Calculated properties

compound	symmetry	case	theory	remark	result	experimental value
alpha-oxygen (O)	-	uniaxial ε_[010] = +2%, ε⊥ = 0	rev-vdW-DF2	-	maximum atom-resolved spin moment 0.808 Bohr magnetons	-
ZnCdMnNbO6	#1	AFM stacking of FM (010) layers	HISS	-	maximum atom-resolved spin moment 3.467 Bohr magnetons; energy relative to the FM-initialized state -0.73 meV per Mn atom	-
MgCo2F6	#162	-	DFT (PBEsol)	-	maximum atom-resolved spin moment 2.629 Bohr magnetons	-
Cs2NpBr6	#225	-	PBEsol+SOC	not the ground state	maximum atom-resolved spin moment 2.813 Bohr magnetons; largest orbital moment magnitude on any atom 3.887 Bohr magnetons	-
Ba3HfMn2O9	#164	-	PBEsol+U	-	maximum atom-resolved spin moment 2.854 Bohr magnetons	-
VW3O8	#71	uniaxial ε_[001] = -3.6%, ε⊥ = 0	hybrid DFT (HSE06)	-	maximum atom-resolved spin moment 1.786 Bohr magnetons	-
AuFeIBr3	#1	-	DFT (PBEsol)	-	maximum atom-resolved spin moment 3.515 Bohr magnetons	-
γ-MnS	P63mc	at 1.5 GPa	hybrid DFT (HSE06)	not the ground state	maximum atom-resolved spin moment 4.505 Bohr magnetons	MnS (wurtzite, P63mc) at ambient pressure: ordered moment 5 μB (for Mn)